crystal, space group, case, functional, remark, result
LuCuO₂ (112̄0), "R3̄m, #166", 5.1 Å thick layer, PBEsol, -, surface energy γ 1.22 J m⁻²
Ta2NbCo2Cu, I4/mmm, -, HSE12s, doubtful: it includes the strain energy of another functional's geometry, ΔH_mix relative to Ta₃Co₂Cu (P4/mmm) and Nb₃Co₂Cu (P4/mmm) -15.04 meV per atom
VNbMo₂O₁₀, "P4mm, #99", -, HSE06, -, electronic density of states near the Fermi level (within about 0.4 eV) 0.117 states/eV per atom; largest single-site spin moment (m_max) 0.725 μB
Sn₄Se₄S, "Cm, #8", -, r2SCAN, -, calculated Eg 0.00 eV
BeHg₂S₃, "Cmc2₁, #36", -, PET-OMat-S (machine-learned potential), -, E_form -0.41 eV atom⁻¹
Eu2PI, R-3m, "(11-20) surface, 4.3 Å film", HISS, -, calculated Eg 1.99 eV
ZrPdAg, "P4/nmm, #129", "substitutional Mo on the Zr site (MoZr), 1/8 substitution", SevenNet-l3i5 (machine-learned potential), -, substitution energy E_sub 1.34 eV
K₃LaF₆, "C2/m, #12", -, PBEsol, -, calculated largest energy gap near the Fermi level 6.048 eV; calculated highest occupied to lowest unoccupied eigenvalue gap 6.048 eV
arsenic(III) selenide, "P3̄m1, #164", "two-dimensional crystal, number of layers: 3", MS1, -, electron band mass 0.10 mₑ
ordered Hf₀.₅Zr₀.₅Ga, "C2, #5", "neutral Ga vacancy defect (VGa) (next to 2 Ga, 2 Hf and 5 Zr), periodic cell with 32 atoms", r2SCAN, -, electronic density of states near the Fermi level (within about 0.4 eV) 0.609 states/eV per atom
W₁₆Ge₄GaSi₂₇, "I4mm, #107", -, r2SCAN, -, cell parameter a 9.123 angstrom; lattice parameter c 15.76 angstrom
CdHg₃STe₃, "Amm2, #38", "substitutional Sb on the Te site (SbTe) (next to 4 Hg), 8.33% Sb-doped", LDA, -, calculated highest occupied to lowest unoccupied eigenvalue gap 0.000 eV